DFT results

SiCl4 adsorbed on amorphous HfO2 with 6.7 F per nm², coverage 0.84 per nm², intact by RPA+rSE@PBEsol//r²SCAN+rVV10 (remark: not checked against measurements; one small patch, and a learned potential made the glass; the surface is metastable, as it has a lower form; at best metastable, as a reacted form is lower in r2SCAN+rVV10) -> energy of adsorption, negative when adsorption is favorable -0.75 eV
gaseous BMe(OEt), name: ethoxo(methyl)boron by ωB97M-V//ωB97X-D3(BJ) -> energy change of the cation on relaxation from the neutral geometry -1.74 eV
gaseous MoCl(NMe2), name: chloro(dimethylamido)molybdenum by ωB97M-V//ωB97X-D3(BJ) -> relative electronic energy of the triplet (quintet = 0) 0.48 eV
amorphous SiO2 with 4.1 OH per nm², band of the symmetric N-C stretch of CH3 bonded to N (mixed with the rock of CH3 bonded to N; one mode per cell) at the reacting site before the step O-H* + O-SiMe2(NMe2)* → (O)2SiMe2* + HNMe2 (earlier: SiMe2(NMe2)2 binds at O-H and loses NMe2 as HNMe2), 1.5 nm² cell by GGA-PBEsol (remark: not checked against measurements; one small patch, and a learned potential made the glass) -> absolute IR intensity A per cell (E-field perpendicular to the surface) 0.1 km/mol
reaction of adsorbed SiN(CH3)2 with adsorbed H to give adsorbed HN(CH3)2 and adsorbed Si on the Si-terminated (110) surface of Mo5Si3 by optB88-vdW//rev-vdW-DF2 (remark: not checked against measurements) -> energy change of the surface reaction, each species adsorbed on its own 0.90 eV
polar orthorhombic (Pca21) HfO2 with Y on 6.25% of the cation sites and compensating vacancies on 1.56% of the O sites, (001) film, 0% biaxial strain, one Hf30Y2O63 SQS by GGA-PBEsol (remark: not checked against measurements) -> unit-cell edge length a 5.241 angstrom, cell length b 5.033 angstrom, unit-cell edge c 5.071 angstrom
second transition state in the aqueous cleavage of the B-O bond of B(OH)2-OSi(OH)3 (a cluster model of borosilicate glass) by water (helped by H2PO4⁻), 3 further explicit waters, etchant at 1 mol/L, associative path; at this point: H transfer by B3LYP-D4/C-PCM -> B–O(leaving group) distance 1.454 angstrom, imaginary frequency magnitude 667 1/cm
aqueous oxidation of the Si-Si bond of SiH(GeH3)2-SiH3 (a cluster model of SiGe) by peracetic acid, concerted oxidation with 3 additional explicit waters, etchant concentration 1 mol L⁻¹ by PBE0-D3(BJ)/SMD//B3LYP-D4 (remark: this method missed its lab check) -> effective activation Gibbs energy at 25 °C (maximum rise above the lowest preceding minimum, reactants included) 101.2 kJ/mol, decadic logarithm of the Eyring–Polanyi rate per bond in s⁻¹ at 25 °C with etchant at 1 mol dm⁻³ -4.9
glassy InGaZnO4, In atom (bonded to 5 O; 2.77 Å from the defect) at interstitial H (charge +1; as a hydroxyl; nearest metals Ga at 2.4 Å, Ga at 2.6 Å, In at 2.7 Å, In at 2.8 Å and In at 2.8 Å) by LAK on r²SCAN geometries (remark: such values missed their lab check, which had only other elements; a learned potential made the glass) -> QCC C_Q for In-115 137 MHz
O vacancy with added N near the amorphous SiO2/amorphous InGaZnO4 interface, 1.2 angstroms inside the InGaZnO4 (amorphous) from interface 2 by HSE (remark: one site in one model; shallow levels aren't counted; includes a wider rearrangement of the stack; a charge that is stable in HSE06 wasn't tried in r2SCAN) -> thermodynamically stable charge state with EF at the valence band maximum of amorphous InGaZnO4 2 e, stable defect charge for the Fermi level at the bottom of the conduction band of amorphous InGaZnO4 -1 e
the product complex of the gas-phase protolysis Rh(CH2CHCH2)(CO)2 + HCl → RhCl(CO)2 + CH3CHCH2, singlet by PBE0-D3(BJ)//ωB97X-D3(BJ) (remark: not checked against measurements) -> H − H(separated reactants) at 298 K -88.6 kJ/mol
gas-phase ion-pair formation e⁻ + AlF3(thf) → AlF3⁻ + THF⁺ + e⁻, thf: tetrahydrofuran by ωB97M-V//ωB97X-D3(BJ) (remark: not checked against measurements) -> thermochemical threshold at 0 K 10.06 eV